DFT results

compound & method & remark & result \\
\hline
amorphous Sb43Ge22Te35 & r2SCAN+rVV10 & a learned potential made the glass & vibrational specific heat (harmonic, T = 100 K) 0.177 J/g·K; vibrational specific heat (harmonic, T = 150 K) 0.198 J/g·K; vibrational specific heat (harmonic, T = 200 K) 0.207 J/g·K; vibrational specific heat (harmonic, T = 250 K) 0.212 J/g·K; vibrational specific heat (harmonic, T = 300 K) 0.215 J/g·K; vibrational specific heat (harmonic, T = 400 K) 0.217 J/g·K \\
glassy Al2O3-SiO2-P2O5 (molar ratio 37.2:54:8.8) & r2SCAN+rVV10 & a learned potential made the glass & vibrational specific heat (harmonic, T = 500 K) 0.985 J/g·K; vibrational specific heat (harmonic, T = 600 K) 1.05 J/g·K \\
glassy SnO2-In2O3-ZnO (15.6 mol% ZnO and 11.7 mol% In2O3, balance SnO2) & r2SCAN+rVV10 & a learned potential made the glass & vibrational specific heat (harmonic, T = 500 K) 0.445 J/g·K; vibrational specific heat (harmonic, T = 600 K) 0.459 J/g·K \\
glassy H46Si30N14O10 (density 1.978 g/cm³) & r2SCAN+rVV10 & a learned potential made the glass & vibrational specific heat (harmonic, T = 100 K) 0.315 J/g·K; vibrational specific heat (harmonic, T = 150 K) 0.485 J/g·K; vibrational specific heat (harmonic, T = 200 K) 0.644 J/g·K; vibrational specific heat (harmonic, T = 250 K) 0.795 J/g·K; vibrational specific heat (harmonic, T = 300 K) 0.931 J/g·K; vibrational specific heat (harmonic, T = 400 K) 1.15 J/g·K \\